First-principles data

1. CdMg2Te3 (Imm2), (100) face: r2SCAN+rVV10 surface energy 0.44 J/m2
2. Rh2MgP (Cmcm), (112) face: r2SCAN surface energy 1.44 J/m2
3. Co4Mn3Si (I4/mmm), (116) face: r2SCAN surface energy 2.47 J/m2
4. ScNi2Ge (Fm-3m), (110) surface, no spin: r2SCAN surface energy 1.29 J/m2
5. InCuMg4 (I422), (100) face: r2SCAN surface energy 0.70 J/m2
6. AlSrSiN3 (Cc), (100) face: r2SCAN (remark: may be polar) surface energy 1.88 J/m2
7. Ta5Sb4 (I4/m), (110) face: r2SCAN surface energy 0.77 J/m2
8. FeNb2B2 (P4/mbm), (310) face: r2SCAN surface energy 3.23 J/m2